CaCuPtSi2 in I-4m2 (+2.4% biaxial strain in the (001) plane) was studied in DFT-LDA, where its calculated electronic band gap equals 0.00 eV. Within MACE-MPA-0 (machine-learned potential), AlIr₂Sn₂ in P3̄m1 is found to have a lowest optical-branch frequency at the BZ center (negative for an imaginary mode) of 83.81 cm^-1. SrZn₅ in P6/mmm was studied in DFT-LDA (remark: doubtful), where its N(E) within ~0.2 eV of EF equals 0.318 states/eV per atom. Cs3Ag2Cl2Br3 in I4/mmm (+2% uniaxial strain along [110], other dimensions held) was studied in DFT (r2SCAN), where its average nearest-neighbour interatomic distance equals 3.064 Å, its d_min(Br–first shell) equals 2.655 Å and its maximum first-shell bond length around bromine equals 3.994 Å.